First-principles data

free-standing TiO₂(110) thin film (rutile, P42/mnm, 6 cation layers), Y-doped on Ti sites in a 2×1 cell, 2 Y and 1 O vacancy per 38 Å² cell, bare, dopants in the outermost cation layer
functional: one-shot HSE06 on r²SCAN+rVV10 orbitals and geometries
remark: not checked against measurements; includes a lasting rearrangement of the host; the k-mesh can miss a band edge
ionisation energy (face near the dopants): 7.69 eV
ionisation energy (far face): 8.27 eV

amorphous multicomponent oxide with In, Ga and Zn cations in a mole ratio of 5:1:3, Zn atom (bonded to 6 O; to 5 O without the defect; 2.92 Å from the defect) at interstitial H (charge -1; as a hydroxyl; nearest metals Ga at 2.3 Å, Zn at 2.4 Å, In at 2.7 Å, Zn at 2.8 Å and In at 2.9 Å)
functional: LAK on r²SCAN geometries
remark: such values missed their lab check; a learned potential made the glass; it may ionize in a larger cell; metals trap two of the electrons, and in HSE06 such forms are almost never as stable as charge +1; includes a lasting rearrangement of the glass
quadrupole coupling C_Q of ⁶⁷Zn: 15.7 MHz

unpassivated InP(110) surface, etch step CCl4(g) → CCl3 (near the surface, with no covalent bond to it) + Cl (on 1 In) (CCl4 breaking its C-Cl bond), 1.47 nm² slab cell
functional: transition-state theory on r²SCAN+rVV10
remark: not checked against measurements
log10 of the rate of crossing the barrier in s⁻¹ (from the gas at 1 Torr, per free site, 25 °C): 0.7
log10 of the rate of crossing the barrier in s⁻¹ (from the gas at 1 Torr, per free site, 250 °C): 1.5
log10 of the rate of crossing the barrier in s⁻¹ (from the gas at 1 Torr, per free site, 600 °C): 2.1
log10 of the rate constant of crossing the barrier in s⁻¹ (from the adsorbed state, 25 °C): 4.2
log10 of the rate constant of crossing the barrier in s⁻¹ (from the adsorbed state, 250 °C): 8.1
log10 of the rate constant of crossing the barrier in s⁻¹ (from the adsorbed state, 600 °C): 10.1

Pd₂Al₃ (space group P-3m1, #164), freestanding 3.1-nm-thick (0001)-oriented thin film, 30-atomic-layer slab, Al-terminated on both sides, unrelaxed spacing of 1.02 Å to the subsurface Pd layer
functional: PBEsol on rescaled r²SCAN geometries
remark: this method missed its lab check on elements' work functions
work function: 4.34 eV

bare CoSi2(111), ending in a Si-Co-Si trilayer, surface Co atom (bonded to 7 Si, and to Ni of the adsorbate; 0.5 Å below the adsorbate-free surface's top heavy atom) beside intact adsorbed NiCp2, coverage 0.91 per nm²
functional: PBEsol ΔSCF on r²SCAN+rVV10 geometries
remark: its lab check passed, but had no case like this; partly dissociated, with a bond stretched by over 18%; its calibration, in a metal, may not carry over
core-level Co 2p3/2 binding energy (from the Fermi level, calibrated to one measured line): 778.33 eV

tetragonal (P42/nmc) ZrO2 with Al on 12.5% of the cation sites and compensating vacancies on 3.12% of the O sites, with the dopants clustered on neighbouring sites, stress-free, Zr28Al4O62 cell
functional: HSE06
remark: the same calculation in r2SCAN+rVV10 missed its lab check; the tetragonal cell is distorted, and is tetragonal only on average
mean static permittivity (at fixed strain): 31.5
lowest principal static permittivity (at fixed strain): 20.1
middle principal static permittivity (at fixed strain): 32.9
highest principal static permittivity (at fixed strain): 41.4

Co diffusion along the Σ9 (114)[1-10] symmetric tilt grain boundary in fcc Cu
functional: PBEsol
remark: the same calculation in r2SCAN missed its lab check
energy of the substitutional Co above the most stable state of Co there: 0.00 eV
energy of the pair of substitutional Co and a vacancy on Cu sites above the most stable state of Co there: 0.96 eV
energy of the Co interstitial or interstitialcy above the most stable state of Co there: 1.80 eV

amorphous Ga2O3, H atom (neighbours Ga at 1.53 Å (which has 3 O); nearest O at 2.23 and 2.66 Å) at interstitial H (charge -1; as H on metal; nearest metals Ga at 1.5 Å, Ga at 2.6 Å, Ga at 2.6 Å, Ga at 2.7 Å and Ga at 3.4 Å)
functional: LAK on r²SCAN geometries
remark: such values missed their lab check, which had only other elements; a learned potential made the glass; usually not the lowest form at this charge
quadrupole coupling C_Q of ²H: 0.090 MHz
field-gradient asymmetry η: 0.02

gaseous InMe(OEt), name: ethoxo(methyl)indium
functional: binary-encounter-Bethe (BEB) theory on G0W0 levels//ωB97X-D3(BJ)
remark: not checked against measurements
total electron-impact ionization cross section at 50 eV: 15.0 Å²
total electron-impact ionization cross section at 70 eV: 16.0 Å²
total electron-impact ionization cross section at 100 eV: 15.6 Å²
total electron-impact ionization cross section at 200 eV: 12.7 Å²
total electron-impact ionization cross section at 500 eV: 7.65 Å²
total electron-impact ionization cross section at 1000 eV: 4.70 Å²

OsSi (space group Pm-3m), free-standing 0.57 nm diameter [100] nanowire, 6 atoms per repeat, as Os3Si3
functional: r²SCAN
remark: not checked against measurements; magnetic here, unlike the bulk, perhaps spuriously
excess energy over the bulk crystal (0 K): 1.512 eV/atom
excess energy per nominal surface area (0 K): 2.74 J/m²

clean AlN(11-20), reaction Ga(C2H5)3(g) → Ga(C2H5)2* + C2H5* (dissociative adsorption; Ga(C2H5)2 goes to the N atom and C2H5 to the Al atom) at two bonded surface atoms (bare Al and bare N), 1.07 nm² cell
functional: transition-state theory on RPBE//r²SCAN+rVV10
remark: r2SCAN+rVV10 missed its lab check on barriers; a lower path may exist
log10 of the rate constant of crossing the barrier in s⁻¹ (from the adsorbed state, 1100 °C): 11.5
log10 of the rate constant of crossing the barrier in s⁻¹ (from the adsorbed state, 1350 °C): 11.7
log10 of the rate constant of crossing the barrier in s⁻¹ (from the adsorbed state, 1600 °C): 11.9

interstitial O atom in the vicinity of the a-Al₂O₃/a-SiO₂ interface, site in a-Al₂O₃ at 2.0 Å from interface no. 1, coordinated by 3 Al in the +2 state and by 4 Al in the -2 state
functional: HSE06
remark: one site in one model; one charge is only metastable; the glass itself may hold the carrier; includes a wider rearrangement of the stack; the defect moves or rebonds away from this site; not converged with the cell's size; this method missed its lab check
transition level above valence band of amorphous Al2O3 (+2/+1): -0.39 eV
transition level below conduction band of amorphous Al2O3 (+2/+1): 5.82 eV
transition level above valence band of amorphous SiO2 (+2/+1): 0.13 eV
transition level below conduction band of amorphous SiO2 (+2/+1): 7.34 eV

HfO2 (space group Pca21), La on Hf's site next to Ta on Hf's site, in its lowest form at each charge
functional: HSE06
remark: the supercell may bias an open shell's anisotropy; not checked against measurements
transition level above the valence band top at a hydrostatic volume change of -1.5% (-1/-3): 5.304 eV
transition level above the valence band top at a hydrostatic volume change of +1.5% (-1/-3): 5.207 eV
transition level above the valence band top at -2% biaxial strain in the (001) plane (-1/-3): 5.176 eV
transition level above the valence band top at +2% biaxial strain in the (001) plane (-1/-3): 5.291 eV
transition level above the valence band top at -1% strain under uniaxial stress along [100] (-1/-3): 5.239 eV
transition level above the valence band top at +1% strain under uniaxial stress along [100] (-1/-3): 5.270 eV

Be and Ge co-doped wurtzite GaN (12.5% and 12.5% of cation sites, respectively), zero stress, single Ga₃₆Be₆Ge₆N₄₈ SQS, monodomain state
functional: PBEsol
remark: not checked against measurements
piezoelectric constant e33: 0.62 C/m²
piezoelectric constant e31: -0.37 C/m²
piezoelectric constant e15: -0.25 C/m²
piezoelectric constant e31,f of a clamped film: -0.52 C/m²

the aqueous cleavage of the Ge-O bond of Ge(OH)3-OGe(OH)3 (a cluster model of GeO2) by HF2⁻, 2 further explicit waters, etchant at 1 mol/L, associative path
functional: r²SCAN-D4/SMD//B3LYP-D4
remark: this method missed its lab check
Gibbs energy of the reactant complex relative to the separated reactants (25 °C): -12.2 kJ/mol
Gibbs energy of the first transition state relative to the separated reactants (Ge-F forms and H transfer, 25 °C): -1.5 kJ/mol
Gibbs energy of the intermediate relative to the separated reactants (adduct, 25 °C): -9.9 kJ/mol
Gibbs energy of the second transition state relative to the separated reactants (Ge-O breaks and H transfer, 25 °C): -0.9 kJ/mol
Gibbs energy of the product complex relative to the separated reactants (25 °C): -31.0 kJ/mol

ordered Mg₀.₂₅Zn₀.₇₅Se (space group P-43m, #215), substitutional In impurity at the Zn site, chemically ordered alloy, growth conditions giving the lowest formation energy, Δμ(In) = -0.48 eV, Δμ(Zn) = -0.82 eV with respect to elemental In and Zn
functional: r²SCAN with HSE06 band edges
remark: not checked against measurements
formation energy with Fermi level at valence band top (charge +1): -1.37 eV
formation energy with Fermi level at valence band top (charge -1): 4.03 eV
formation energy with Fermi level in mid gap: -0.05 eV